Compound	System	Method	Remark	Result
clean Ru(0001)	reaction Ru(dmbd)(CO)3 → Ru(dmbd)(CO)2* + CO* (Ru(dmbd)(CO)3 = tricarbonyl(2,3-dimethylbutadiene)ruthenium) at a full inhibitor layer of trimethoxy(propyl)silane (bound by Si(nPr)(OMe)3 → SiC6H15O3* + ½ H2; 1.9 per nm²), less one molecule per cell,, simulation cell cross-section 1.57 nm²	r2SCAN+rVV10	not checked against measurements	final-state energy with products adsorbed, relative to reactants at infinite separation -4.03 eV
scission of surface-bound CHCHO into surface-bound HCO and CH on Cu(111)	-	rev-vdW-DF2	not checked against measurements	surface reaction energy ΔE, each adsorbate in its own cell 1.79 eV
CH3NH2_ads → CH2NH2_ads + H_ads on aluminum-terminated Al3Ti(110)	-	optB88-vdW//rev-vdW-DF2	not checked against measurements	surface reaction energy ΔE, each adsorbate in its own cell 0.36 eV
clean (100) surface of TiN	reaction [CHO2]* + Ru(tmm)(CO)3 → [CHO2]Ru(tmm)(CO)2* + CO (Ru(tmm)(CO)3 = tricarbonyl(trimethylenemethane)ruthenium) at a full inhibitor layer of HCOOH (bound by HCOOH → CHO2* + ½ H2; 5.6 per nm²), simulation cell cross-section 1.78 nm²	rev-vdW-DF2//r2SCAN+rVV10	not checked against measurements	final-state energy with products adsorbed, relative to reactants at infinite separation 1.54 eV; ΔE_rxn (separated reactants → separated products) 1.55 eV
cyclo[C(CH3)(O)CHCHCHCH]* → CH3C(O)CHCHCHCH* on Ir(211)	-	rev-vdW-DF2	not checked against measurements	surface reaction energy ΔE, each adsorbate in its own cell -0.10 eV
dimerized Si(100)-(2×1) surface saturated with one H atom per dimer atom	reaction Si3H8 → SiH(SiH3)2* + H* (opening one of the surface's Si-Si bonds), simulation cell cross-section 1.18 nm²	optB88-vdW//r2SCAN+rVV10	not checked against measurements	final-state energy with products adsorbed, relative to reactants at infinite separation -0.61 eV
clean Ge(001)-(2×1) apart from the reaction site	reaction SiH2Cl* → SiHCl* + H* (decomposition of an adsorbed fragment; the group's H moves to a surface Ge atom that is bonded to its site, and its Si atom bonds to a surface Ge atom that is bonded to its site) at neighbouring atoms of two dimers in one row (Ge-SiH2Cl and Ge-Cl), periodic surface cell, 2.56 nm²	r2SCAN+rVV10	not checked against measurements	reaction energy to the product at the most stable site found -0.20 eV
(001)-oriented SnF4 surface	ligand transfer F* + Al(CH3)3 → CH3* + AlF(CH3)2, which hands CH3 to a top Sn atom (originally bonded to 6 F), 1.65 nm^2 surface supercell	RPBE//r2SCAN+rVV10	not checked against measurements	ΔE_rxn (separated reactants → separated products) -1.84 eV; energy of the adsorbed products relative to the separated reactants, before desorption -2.00 eV; E_des of the gaseous product 0.16 eV
a-SiO2 slab with 4.1 surface OH per nm²	reaction CCTBA → Co2(CO)5(C6H10)* + CO (CCTBA = dicobalt hexacarbonyl tert-butylacetylene), simulation cell cross-section 1.45 nm²	r2SCAN+rVV10	not checked against measurements; one patch of a glass that a learned potential made; the slab has a lower form	final-state energy with products adsorbed, relative to reactants at infinite separation 0.40 eV; ΔE_rxn (separated reactants → separated products) 0.64 eV; by-product desorption energy 0.25 eV
(110) face of tungsten with a half monolayer of atomic oxygen adsorbed in threefold hollow positions (2×1 periodicity)	reaction SiMe3(NMe2) → C5H14NSi* + H* (by C-H scission, on the surface's metal atoms; SiMe3(NMe2) = (dimethylamino)trimethylsilane), simulation cell cross-section 1.13 nm²	r2SCAN+rVV10	not checked against measurements	E(adsorbed products) − E(separated reactants), with the surface annealed -0.62 eV
bromine transfer from adsorbed SiBr2I2 to the Si-terminated (10-11) surface of hexagonal MoSi2 to form adsorbed SiBrI2	-	optB88-vdW//rev-vdW-DF2	not checked against measurements; the surface itself rearranges	surface reaction energy ΔE, each adsorbate in its own cell -1.27 eV
CH2-bridged OSG (SiCOH) with CH2 at 25% of the bridging sites (modeled as Si32C16O48H32)	reaction Si-C + HCl → Si-Cl + H-C of one molecule with one Si-C bond, one bond chosen for product stability, 1.9 Å long, coordination 1 O + 3 C at the attacked Si and 2 H + 2 Si at the leaving C, angles to the bond at that C 108°, 109°, 117°	r2SCAN+rVV10	this method missed its lab check on reaction energies; the glass is a bond-switching model	product-state energy with the free molecule plus empty glass as the zero of energy (negative = more stable) -1.08 eV
amorphous TiO2 with 4.1 OH per nm²	reaction O-[C6H11]* + Ru(EtCp)2 → O-Ru(EtCp)* + [C6H11]EtCp (Ru(EtCp)2 = bis(ethylcyclopentadienyl)ruthenium) at a full inhibitor layer of 3-hexyne (bound by hexyne + H* → C6H11*; 2.7 per nm²), 1.46 nm² cell	HSE06-D3(BJ)//r2SCAN+rVV10	not checked against measurements; one patch of a glass that a learned potential made	final-state energy with products adsorbed, relative to reactants at infinite separation 1.03 eV
amorphous MoO3 slab with a surface OH density of 4.1 per nm², modeling the native oxide on molybdenum	reaction O-H* + Hf(NMe2)4 → O-Hf(NMe2)3* + HNMe2 (Hf(NMe2)4 = tetrakis(dimethylamido)hafnium) at a full inhibitor layer of aniline (bound by aniline + OH* → C6H6N* + H2O; 2.7 per nm²), simulation cell cross-section 1.46 nm²	HSE06-D3(BJ)//r2SCAN+rVV10	not checked against measurements; one patch of a glass that a learned potential made	final-state energy with products adsorbed, relative to reactants at infinite separation -3.04 eV
the reaction CH3NHCH2* → CH3NHCH* + H* on Co(0001)	-	r2SCAN+rVV10//rev-vdW-DF2	not checked against measurements	surface reaction energy ΔE, each adsorbate in its own cell -0.06 eV
*SiBrI2 → *SiBrI + *I on C54-TiSi2(111) (Si-terminated)	-	rev-vdW-DF2	not checked against measurements	surface reaction energy ΔE, each adsorbate in its own cell -0.19 eV
bare Mo(110)	reaction CH3S* → CH3* + S* at a full inhibitor layer of methanethiol (bound by MeSH → CH3S* + ½ H2; 7.8 per nm²), 1.54 nm² cell	optB88-vdW//r2SCAN+rVV10	r2SCAN+rVV10 missed its lab check on layers' densities and losses; the products may lie far above their lowest places	reaction energy to the adsorbed products -0.18 eV
reaction H2* → 2 H* on Al-terminated θ-CuAl2(001) precovered with 8.2 CH3 per nm²	cell cross-section 1.46 nm^2	RPBE//rev-vdW-DF2	not checked against measurements	surface reaction energy ΔE, each adsorbate in its own cell -0.02 eV
reaction TaH(Cp)* → Ta(Cp)* + H* on N-terminated ε-TaN(10-11)	-	rev-vdW-DF2	this method puts whole depositions too far uphill	surface reaction energy ΔE, each adsorbate in its own cell -0.08 eV
clean Si(001)-2×1	reaction GeH2(g) → GeH2* (addition to dangling bonds; the Ge atom bridges the two sites) at neighbouring atoms of two dimers in one row (bare Ge and bare Ge), 2.36 nm² cell	rev-vdW-DF2//r2SCAN+rVV10	not checked against measurements; a state with two lone dangling bonds may have a lower, spin-polarized form	reaction energy relative to the separated reactants -2.09 eV
otherwise adsorbate-free InP(001) in the 2×4 mixed-dimer structure	reaction C2H5* → H* + C2H4(g) (β-hydride elimination; the group's β H atom goes to a surface P atom that is bonded to its site) at the two atoms of one dimer (In-C2H5 and bare P), periodic surface cell, 2.77 nm²	r2SCAN+rVV10	not checked against measurements	reaction energy including product desorption 0.70 eV; reaction energy to the adsorbed products, before desorption 0.61 eV; product desorption energy 0.09 eV
reaction RhCl(CO)2* + Si* → Rh(CO)2* + SiCl* on Si-terminated MnP-type RhSi(011) (axes b < a < c)	-	RPBE//rev-vdW-DF2	this method puts whole depositions too far uphill	surface reaction energy ΔE, each adsorbate in its own cell -0.67 eV
fluorinated α-Al2O3(1-102), with 8.2 terminal F and 8.2 bridging F per nm²	etch step *AlF3 + HF(g) → *AlF3-F + H (on 1 O) (HF splitting its H-F bond), 1.22 nm² cell	r2SCAN+rVV10	not checked against measurements; a surface atom is also pulled from its site; other bonds change too; the product isn't quite the equation's; the surface is metastable, as it has a lower form	reaction energy from separated reactants to product -1.54 eV
conversion of surface-bound cyclo[CH(SiH)CHCHCHCH] to surface-bound cyclo[CH(Si)CHCHCHCH] and one hydrogen adatom on the scandium/silicon-terminated (010) face of ScSi (cell edges c < a < b)	-	rev-vdW-DF2	not checked against measurements; the program warned about an electronic state	surface reaction energy ΔE, each adsorbate in its own cell -0.13 eV
the reaction NiCl2* + H* → NiCl* + HCl* on Al/Ni-terminated NiAl(110)	-	rev-vdW-DF2	this method puts whole depositions too far uphill	surface reaction energy ΔE, each adsorbate in its own cell 1.26 eV
reaction Al(CH3)3* + IrF6* → Al(CH3)3F* + IrF5* on the Al/Ir-terminated IrAl(110) surface	-	rev-vdW-DF2	this method puts whole depositions too far uphill; a bond is so stretched that an adsorbate may be little more than its pieces; the surface itself rearranges	surface reaction energy ΔE, each adsorbate in its own cell -2.87 eV
CHNH2* → CHNH* + H* step on the Ni-terminated δ-Ni2Si(100) slab (axes b < a < c)	-	r2SCAN+rVV10//rev-vdW-DF2	not checked against measurements	surface reaction energy ΔE, each adsorbate in its own cell -0.12 eV
conversion of cyclo[CH2CH2CH2CH2CH2CH2CHCH]* to cyclo[CH2CH2CH2CHCH2CH2CHCH]* + H* over PtSi(011) (Si-terminated, axes chosen so that b < a < c)	-	RPBE//rev-vdW-DF2	not checked against measurements	surface reaction energy ΔE, each adsorbate in its own cell 0.37 eV
non-crystalline Si2N2O	reaction Si-N + H2 → Si-H + H-N of one molecule with one Si-N bond, attack at Si 4-fold coordinated by N, leaving N 3-fold coordinated by Si at 89° and 156° to the reacting bond, one 1.88 Å bond chosen for low TS and product energies	rev-vdW-DF2 on r2SCAN+rVV10 geometries	the same calculation in r2SCAN+rVV10 missed its lab check on reaction energies; a learned potential made the glass	product-state energy with the free molecule plus empty glass as the zero of energy (negative = more stable) -0.43 eV
*CHNH → *CNH + *H on the Al/Co-terminated CoAl(110) facet	-	r2SCAN+rVV10//rev-vdW-DF2	not checked against measurements; the slab's lower magnetic state isn't used	surface reaction energy ΔE, each adsorbate in its own cell -0.09 eV
a-WO3 with 4.1 OH/nm² (W native oxide model)	reaction O-H* + Hf(NMe2)4 → O-Hf(NMe2)3* + HNMe2 (with further changes of bonds; Hf(NMe2)4 = tetrakis(dimethylamido)hafnium), simulation cell cross-section 1.46 nm²	r2SCAN+rVV10	not checked against measurements; includes a surface proton's move; one patch of a glass that a learned potential made; other bonds change too	ΔE_rxn (separated reactants → separated products) -3.49 eV
beta-Si3N4 (0001) with 6.0 OH and 6.0 NH groups per nm²	reaction O-H* + Ru(chd)(CO)3 → O-Ru(CO)3(chd·H)* (Ru(chd)(CO)3 = tricarbonyl(1,3-cyclohexadiene)ruthenium), simulation cell cross-section 1.50 nm²	optB88-vdW//r2SCAN+rVV10	not checked against measurements; the slab has a lower form	final-state energy with products adsorbed, relative to reactants at infinite separation -0.24 eV